Computed values

Ba3Sr2Pd (Immm), (100) surface, 8.7 Å film | DFT-PBEsol | γ_surf: 0.47 J/m2
In2Si2O7 (C2/m), Pt substituting for In, 1 in 6 | r²SCAN+D3(BJ)-ATM | substitution energy: 5.29 eV
Zr₃Ta₂C₅, (100)-oriented film, t_film ≈ 14 Å, surface ∥ parent {211}_cubic | DFT (LDA) | average DOS within approximately ±0.2 eV of the Fermi level: 0.419 states/eV per atom
MgCdSSe (P3m1, trigonal), neutral interstitial H atom (Hᵢ), 48 atoms per supercell | AM05 (remark: doubtful: the moment doesn't fit the electron count, so bands are partly filled on this k-mesh) | total spin magnetic moment of the cell: 0.778 Bohr magnetons | highest spin moment of any atom: 0.192 Bohr magnetons
Sc4Pt2CuZn, (11-20) film, about 9 Å thick ({110} on the underlying cubic axes), with Au for the outermost Cu | DFT-HSE06 | average DOS within approximately ±0.2 eV of the Fermi level: 0.567 states/eV per atom
SrGaAlSe₄ (P4/nbm, tetragonal), (101) surface, film thickness 9.6 Å | DFT-r2SCAN | IP: 5.96 eV
V₂Mo₂Al₃ (R3̄m, rhombohedral) | PET-OMAD-S (machine-learned potential) | minimum optical phonon frequency ω_min at the Γ point (imaginary modes negative): 143.7 1/cm
MgPb₃Sn₂Te₆ (P1̄, triclinic), neutral Te vacancy defect (Vac_Te) (next to 3 Pb and 3 Sn), 36 atoms per supercell | DFT-r2SCAN | calculated widest band gap in the vicinity of the Fermi level: 0.420 eV | calculated E_gap (HOMO-LUMO): 0.420 eV
Sc₅GeS₄ (I4/m, tetragonal), (110) surface, film thickness 11.7 Å | optB86b-vdW | calculated band gap: 0.00 eV
Ti4MoNi (P4/mmm), (110) surface, 4.4 Å film | WC | average DOS within approximately ±0.2 eV of the Fermi level: 1.335 states/eV per atom
Nb4AuSiC2 (P-6m2), neutral Si vacancy, 32-atom cell, from the pure elements | DFT-r2SCAN | ΔEf: 1.68 eV
zircon-type yttrium orthovanadate, Cd incorporated on the vanadium sublattice (Cd_V), on 1 of 6 sublattice sites | DFT-HSE06 (remark: doubtful: it includes the strain energy of another functional's geometry) | substitution energy: 13.44 eV